ZrFe2P2 (space group I4/mmm)
functional: r2SCAN
mean Bader charge on zirconium atoms: 1.73 e
mean Bader charge on iron atoms: 0.01 e
mean Bader charge on phosphorus atoms: -0.88 e